C8H15NO2 [P-1] by r2SCAN+rVV10 -> average QTAIM atomic volume of C 7.4 Å³, average QTAIM atomic volume of H 5.5 Å³, average QTAIM atomic volume of O 16.7 Å³, average QTAIM atomic volume of N 12.6 Å³
orthorhombic Ti2Zn [Cmcm] by DFT (r2SCAN) -> average QTAIM atomic volume of Ti 14.1 Å³, average QTAIM atomic volume of Zn 20.1 Å³
NiInTiSe3 [P21/m] by DFT (r2SCAN) -> average QTAIM atomic volume of Ni 12.4 Å³, average QTAIM atomic volume of In 26.3 Å³, average QTAIM atomic volume of Ti 9.9 Å³, average QTAIM atomic volume of Se 27.4 Å³
monoclinic Nb8V2W [C2/m] by DFT (r2SCAN) -> average QTAIM atomic volume of Nb 17.4 Å³, average QTAIM atomic volume of V 14.0 Å³, average QTAIM atomic volume of W 21.0 Å³
Cs2PtICl3 [Amm2] by r2SCAN+rVV10 -> average QTAIM atomic volume of Cs 37.7 Å³, average QTAIM atomic volume of Pt 28.1 Å³, average QTAIM atomic volume of I 49.0 Å³, average QTAIM atomic volume of Cl 31.2 Å³
Al(NO3)3·6H2O [C2/c] by r2SCAN+rVV10 -> average QTAIM atomic volume of N 5.9 Å³, average QTAIM atomic volume of H 1.5 Å³, average QTAIM atomic volume of Al 3.1 Å³, average QTAIM atomic volume of O 15.7 Å³
YIn2Al [P4/mmm] by DFT (r2SCAN) -> average QTAIM atomic volume of Y 16.6 Å³, average QTAIM atomic volume of In 26.1 Å³, average QTAIM atomic volume of Al 22.1 Å³
C20H10La2O18 [P-1] by r2SCAN+rVV10 -> average QTAIM atomic volume of La 17.7 Å³, average QTAIM atomic volume of H 3.5 Å³, average QTAIM atomic volume of C 8.0 Å³, average QTAIM atomic volume of O 15.9 Å³
orthorhombic Tl2TiO3 [Pnma] by DFT (r2SCAN) -> average QTAIM atomic volume of Tl 31.1 Å³, average QTAIM atomic volume of Ti 7.8 Å³, average QTAIM atomic volume of O 15.3 Å³
trigonal ZrMnSb2 [P-3m1] by DFT (r2SCAN) -> average QTAIM atomic volume of Zr 16.3 Å³, average QTAIM atomic volume of Mn 13.7 Å³, average QTAIM atomic volume of Sb 32.1 Å³
La4FeAu [C2/c] by DFT (r2SCAN) -> average QTAIM atomic volume of La 29.3 Å³, average QTAIM atomic volume of Fe 24.0 Å³, average QTAIM atomic volume of Au 37.8 Å³
orthorhombic Hf2GaTe [Cmcm] by r2SCAN+rVV10 -> average QTAIM atomic volume of Hf 16.8 Å³, average QTAIM atomic volume of Ga 19.2 Å³, average QTAIM atomic volume of Te 33.3 Å³